First-principles data

formula & symmetry & case & method & remark & result \\
\hline
gaseous HfCl4(C2H4)⁺ & - & doublet, in loosely held pieces, cation of: tetrachloro(ethylene)hafnium & ωB97X-D3(BJ) & DFT may falsely share the charge between the ion's pieces & Hirshfeld charge on the Hf atom 0.72 e; least positive Hirshfeld charge on one Cl atom -0.12 e; most positive Hirshfeld charge on one Cl atom 0.01 e; Hirshfeld spin population on the Hf atom 0.02; lowest Hirshfeld spin population on one Cl atom 0.00; highest Hirshfeld spin population on one Cl atom 0.23 \\
NiAl & Pm$\bar{3}$m & isolated 1.07 nm thick (111) slab, ordered array of 7.1 fluorine adatoms per nm² on the upper face of 13 atomic layers ending in aluminum on both sides & r²SCAN & - & density of states at the Fermi level (per atom of the conductor) 0.397 states/(eV atom) \\
monoclinic (P21/c) Hf0.5Zr0.5O2 with Ce on 6.25% of the cation sites & - & clamped to the polar phase's (111) plane at -1% biaxial strain, in its own lowest orientation, one quasi-random Hf15Zr15Ce2O64 cell & r2SCAN+rVV10 & not checked against measurements; the monoclinic phase is strongly distorted & shortest edge of the pseudocubic cell 5.076 Å; middle edge of the pseudocubic cell 5.186 Å; longest edge of the pseudocubic cell 5.380 Å \\
bixbyite In2O3 & Ia-3 & C on O's site next to W on In's site, charge +3, C1 symmetry, local vibrational mode: the 2nd highest of 2 found about its light atoms & PBEsol at r2SCAN's lattice & its lab check passed, but had no case like this & harmonic wavenumber 733 cm-1 \\
gaseous AlMe(StBu) & - & name: (tert-butanethiolato)(methyl)aluminium & ωB97M-V//ωB97X-D3(BJ) & not checked against measurements & adiabatic electron affinity 1.49 eV \\
baddeleyite-type HfO$_2$ & - & N at the O position, oxygen site having 3 hafnium neighbours, mean distance 2.08 Å, excess of spin-up over spin-down worth 1 μB at charge +2 and 0 μB at charge +1, charge +2 relaxed to a metastable form & HSE & one charge is never the lowest (negative U); the host also self-traps holes; from an extrapolated curve; such barriers missed their lab check, and real ones can be far lower & classical capture barrier from the configuration-coordinate curves (hole capture at charge +1) 0.02 eV \\
TiN & Fm$\bar{3}$m & $\mathrm{F_{i}}$ diffusion, F$_2$ atmosphere at 1 bar, treated as a dilute solid solution with no compound precipitation & r2SCAN+rVV10 + harmonic transition-state theory on rescaled r2SCAN geometries and vibrations & not checked against measurements & log10 of the permeability in atoms/(m s) (100 °C) -29.4; log10 of the permeability in atoms/(m s) (400 °C) -8.2; log10 of the permeability in atoms/(m s) (800 °C) 1.7 \\
the gas-phase dissociative ionization e⁻ + As(OMe)3 → As(OMe)2 + OCH3⁺ (rearranged) + 2 e⁻ & - & - & PBE0-D3(BJ)//ωB97X-D3(BJ) & not checked against measurements & thermochemical threshold energy at 0 K 10.48 eV \\
amorphous Al2O3 with 7.2 F per nm² & - & tricarbonyl(trimethylenemethane)ruthenium adsorbed, 1.11 nm² cell & transition-state theory on ωB97M-V//r2SCAN+rVV10 & not checked against measurements; one patch of a glass that a learned potential made; the slab has a lower form & Arrhenius activation energy of molecular desorption (250 °C) 0.94 eV; log10 of the rate constant of molecular desorption in s⁻¹ (150 °C) 6.6; log10 of the rate constant of molecular desorption in s⁻¹ (250 °C) 8.7; log10 of the rate constant of molecular desorption in s⁻¹ (350 °C) 10.2; log10 of the rate constant of molecular desorption in s⁻¹ (450 °C) 11.2 \\
reaction Ru(cyclo[C(CH(CH3)2)CHCHC(CH2)CHCH])(tmm)* → Ru(tmm)* + cyclo[C(CH(CH3)2)CHCHC(CH2)CHCH]* on Ru(0001) & - & tmm: trimethylenemethane & r2SCAN+rVV10//rev-vdW-DF2 & the same calculation in rev-vdW-DF2 missed its lab check; close to its periodic image, so may depend on the cell's size; the barrier may be too low, as DFT didn't follow the whole path & activation barrier from the adsorbed reactant 0.67 eV \\
H_i at the a-SiO$_2$/a-InGaZnO$_4$ interface (model no. 2) & - & 1.5 Å into the amorphous SiO2 from interface 1, bonded to 1 O at charge +1, bonded to 1 O at charge -1, Fermi level at the VBM of amorphous InGaZnO4, against H2 molecules & r²SCAN & one site in one model; includes a wider rearrangement of the stack; the H stays a proton, with its electrons on the stack's own atoms; not checked against measurements & formation energy (charge -1) 2.71 eV \\
gaseous MoF4(OH)⁻ & - & anion of: tetrafluoro(hydroxo)molybdenum & ωB97M-V//ωB97X-D3(BJ) & - & ground-state spin multiplicity 3 \\
amorphous MoO$_3$, OH coverage 4.1 nm⁻² (native MoOx model) & - & reaction Ru(tmm)(CO)3 → Ru(tmm)(CO)2* + CO (Ru(tmm)(CO)3 = tricarbonyl(trimethylenemethane)ruthenium) at a full inhibitor layer of 3-hexyne (bound by hexyne + H* → C6H11*; 2.7 per nm²), 10 Pa gas pressure, 1.46 nm² cell & transition-state theory on optB88-vdW//r2SCAN+rVV10 & not checked against measurements; an unconfirmed saddle; one patch of a glass that a learned potential made; with estimated vibrations & log10 of the net rate per site in s⁻¹, ignoring competing reactions (150 °C) -14.6; log10 of the net rate per site in s⁻¹, ignoring competing reactions (250 °C) -11.8; log10 of the net rate per site in s⁻¹, ignoring competing reactions (350 °C) -9.9 \\
clean W(110) & - & reaction Si(OH)(OtBu)3 → C12H27O4Si* + H* (by C-H scission; Si(OH)(OtBu)3 = tris(tert-butoxy)(hydroxy)silane), 1.13 nm² of surface per supercell & r2SCAN+rVV10 & not checked against measurements & reaction energy (from the separated reactants to the adsorbed products) -2.70 eV \\
cubic diamond (C) & - & O on a lattice site & r²SCAN & - & Bader charge of the O atom (defect charge +2) -0.80 e; Bader charge of the O atom (defect charge +1) -0.91 e; Bader charge of the O atom (defect charge -1) -1.08 e; Bader charge of the O atom (defect charge -2) -1.19 e \\
amorphous InGaZnO4 (cooled at 3 K/ps) & - & O vacancy (charge +1; the missing O was bonded to 2 Ga and 2 Zn; nearest metals Ga at 1.8 Å, Zn at 2.0 Å, Zn at 2.3 Å, Ga at 2.4 Å and Ga at 3.6 Å) & HSE & not checked against measurements; a learned potential made the glass & energy relative to the mean of the two neighbouring charge states (positive if this form is never stable) 1.31 eV \\
α-cristobalite SiO2(101) with 4.9 single silanols per nm² & - & etch step (*O)3Ge(OH) + HF(g) + H2O(g) → (*O)3GeF + H2O(g) + H2O(g) (HF replacing OH, with H2O as the proton's relay; Ge in place of the reacting Si atom), 1.63 nm² cell & HSE06-D3(BJ)//r2SCAN+rVV10 with a CCSD(T) cluster correction & r2SCAN+rVV10 missed its lab check on barriers; a lower path may exist & activation barrier (from the adsorbed state) 0.95 eV; transition-state energy (relative to the separated reactants) -0.20 eV; reverse barrier (from the adsorbed products) 0.89 eV; overall barrier (largest rise from any state to a later one, desorption included) 1.07 eV \\
Mg-doped wurtzite ZnO with Mg on 33.3% of cation sites & - & (0001) growth plane, 0% biaxial strain, disorder represented by a single quasi-random Zn$_{32}$Mg$_{16}$O$_{48}$ supercell & r2SCAN+rVV10 & not checked against measurements & longitudinal sound speed along c at open circuit 6.86 km/s \\
ML SnSe (structure type: SnS) & - & ε$_{xx}$ = ε$_{yy}$ = -2%, non-polar configuration with a and b of the polar phase & HSE06 on r2SCAN+rVV10 geometries & not checked against measurements & energy relative to the polar form 33.34 meV per 4-atom cell \\
loss of one Cl atom from adsorbed HfHCl to the Hf/N-terminated HfN(100) surface, leaving HfH* and Cl* & - & - & rev-vdW-DF2 & this method puts whole depositions too far uphill; the program warned about an electronic state & reaction energy (each species adsorbed separately) 0.94 eV \\
SiF2 adsorbed on bare RuAl(110) & - & coverage 1.00 per nm², intact & rev-vdW-DF2 & the same calculation in r2SCAN+rVV10 missed its lab check & adsorption energy (negative if bound) -2.97 eV \\
single-atom Cu on a suspended graphene sheet with a 4O-substituted divacancy rim & - & - & RPBE on r2SCAN+rVV10 geometries & the same calculation in r2SCAN+rVV10 missed its lab check & binding energy (at its deepest site, against the free atom, positive if bound) 0.26 eV; energy relative to the free atom (at the transition state for passing through) 0.35 eV; energy relative to an adatom on the pristine sheet (at its deepest site) -0.37 eV; energy relative to an adatom on the pristine sheet (at the transition state for passing through) 0.24 eV \\
Si(CH$_3$)(NH$_2$)$_2$(NHSiH$_3$) + H$_3$PO$_4$ = Si(CH$_3$)(NH$_2$)$_2$(OP(O)(OH)$_2$) + SiH$_3$(NH$_2$) (aqueous, forward reaction) & - & undissociated species, c = 1 mol/L, pure H2O as implicit solvent only & ωB97M-V/SMD//B3LYP-D4 & checked against only a few measurements & Gibbs energy of reaction at 25 °C -76.3 kJ/mol; electronic energy of reaction -87.2 kJ/mol \\
Ga-doped wurtzite Al$_{0.67}$Sc$_{0.33}$N with Ga on 8.33% of cation sites & - & Al$_{28}$Sc$_{16}$Ga$_4$N$_{48}$ SQS (one configuration), (0001) film strained biaxially by +3%, homogeneous +P to -P or reverse switching through the layered hexagonal structure & GGA-PBEsol & - & spontaneous polarization (half the charge switched along c) 83.4 μC/cm² \\
ZnO (P63mc) at a doping level of 1.2×10²¹ cm⁻³ (2.78% substitution of Zn by Mo) & - & ordered doping, neutral 3m-symmetry centers, lattice parameters constrained to undoped r2SCAN values, excluding spin-orbit coupling & LAK on r2SCAN geometries & not checked against measurements; one dopant per cell can't show mixed charge states & number of free electrons per dopant 2 \\
an isolated pair of neutral O and V atoms & - & lowest electronic state found, spin-unrestricted & scalar-relativistic r2SCAN & - & expectation value of S² (0.9 Å apart) 3.75; expectation value of S² (1 Å apart) 3.75; expectation value of S² (1.1 Å apart) 3.76; expectation value of S² (1.2 Å apart) 3.76; expectation value of S² (1.3 Å apart) 3.77; expectation value of S² (1.4 Å apart) 3.78 \\
the reaction MoO(C2H4)Cl3* → MoOCl3* + C2H4* on Mo(110) & - & - & optB88-vdW//rev-vdW-DF2 & this method puts whole depositions too far uphill & reaction energy (each species adsorbed separately) -0.73 eV \\
AlN & - & Li in an interstitial position, at the global minimum of its migration energy profile & r²SCAN & not checked against measurements & lowest principal value of the elastic dipole (positive if it expands the crystal) (charge +1, Fermi level at the valence band top) 2.6 eV; middle principal value of the elastic dipole (positive if it expands the crystal) (charge +1, Fermi level at the valence band top) 2.6 eV; highest principal value of the elastic dipole (positive if it expands the crystal) (charge +1, Fermi level at the valence band top) 10.5 eV \\
Al & Fm$\bar{3}$m & cleavage fracture on a (111) plane decorated with Ti_Al substitutional defects, 3.63 Ti atoms/nm² (1 per 4 primitive surface cells), charge-neutral supercell, cleaved between atomic layers 2.30 Å apart & r²SCAN & - & largest atomic magnetic moment (at a rigid opening of 2.2 Å) 0.61 μB; largest atomic magnetic moment (rigidly separated, far apart) 0.65 μB \\
gas-phase ion-pair formation e⁻ + Nb(NtBu)Cl3 → NbCl3⁻ + NtBu⁺ (rearranged) + e⁻ & - & - & B2GP-PLYP-D3(BJ)//ωB97X-D3(BJ) & not checked against measurements; the double hybrid and the other functionals disagree & thermochemical threshold energy at 0 K 10.09 eV \\
LiRuIn$_2$ & Fm$\bar{3}$m & cell and coordinates from the r²SCAN meta-GGA & r2SCAN + spin-orbit coupling & - & product ρλ of resistivity and mean free path (constant mean free path) 10.0 ×10⁻¹⁶ Ω m² \\
Se–Lu pair (neutral atoms, isolated) & - & lowest electronic state found, positive when Lu carries the partial positive charge & scalar-relativistic r2SCAN & - & dipole moment (1.4 Å apart) -0.48 D; dipole moment (1.5 Å apart) 0.51 D; dipole moment (1.6 Å apart) 1.88 D; dipole moment (1.8 Å apart) 3.66 D; dipole moment (2 Å apart) 4.77 D; dipole moment (2.2 Å apart) 5.69 D \\